Calculated properties

At the HSE level, GeRu₂O₆ (P-31m) (in the PbRu₂O₆ lattice) (remark: without LO-TO splitting) shows a highest phonon wavenumber at q = 0 (without LO–TO splitting) of 592 cm⁻¹.
According to HSE, TiMoSb (I4mm) has a volume per atom of 17.1 Å^3/atom.